## Li2MgC2O6 [P-1, triclinic]
r2SCAN+rVV10 results
mean electron effective mass: 1.74 m_e

## calcium magnesium arsenide CaMg2As2 [P-3m1, trigonal], neutral hydrogen at an interstitial site (H_{i}), 30 atoms/cell
PBE results
largest shift of a host atom: 0.104 Å